Simulation summary

crystal  system  theory  remark  Arrhenius activation energy of molecular desorption (250 °C) [eV]  log10 of the prefactor of molecular desorption in s⁻¹ (250 °C)  log10 of the rate constant of molecular desorption in s⁻¹ (150 °C)  log10 of the rate constant of molecular desorption in s⁻¹ (250 °C)  log10 of the rate constant of molecular desorption in s⁻¹ (350 °C)
non-crystalline SiO2 with 4.1 surface OH groups per square nanometer  RuO4 adsorbed on a full inhibitor layer of butyl(dimethylamino)dimethylsilane (bound by SiMe2(nBu)(NMe2) + H* → SiC6H15* + C2H7N; 2.1 per nm²), less one molecule per cell,, 1.45 nm² of surface per supercell  transition-state theory on r2SCAN+rVV10  not checked against measurements; one patch of a glass that a learned potential made; the slab has a lower form; with estimated vibrations  0.44  15.4  10.2  11.2  11.9